ordered Nb₀.₅Ta₀.₅Al₃ (C2/m) | r²SCAN+rVV10 | electronic density of states near the Fermi level (within about 0.2 eV): 0.122 states/eV per atom
WSnLi₆S₈ (P-42m), at the lattice parameters of Li₆GeWS₈ | PBE | mean nearest-neighbour (NN) spacing: 2.371 Å | ⟨d⟩ from the Sn site to its 4 NNs: 2.407 Å
MnCuTlN₂ (P-4m2) | LDA | magnetic moment per atom: 0.37 μB/atom
Sn2GeSi2 (Imm2), +2.4% uniaxial strain along [100], other dimensions held | r²SCAN | electronic density of states near the Fermi level (within about 0.2 eV): 0.036 states/eV per atom | strain energy Es: 5.511 meV/atom | tension-positive uniaxial stress: 2.750 GPa
Ge₁₃C₃ (Cm) | LAK (remark: doubtful: it includes the strain energy of another functional's geometry) | E_f: 0.47 eV/atom
Ge2Sc2Te5 (P-3m1), +3% uniaxial strain along [1-100] | optB86b-vdW (remark: doubtful) | electron effective mass: 0.39 m_0
Cu₃AgPt (R3m) | PW91 | theoretical band gap: 0.00 eV
ordered Si₀.₂₅Ge₀.₇₅ (P-6m2) | MACE-MPA-0 (machine-learned potential) | cell volume per atom: 22.7 Å³/atom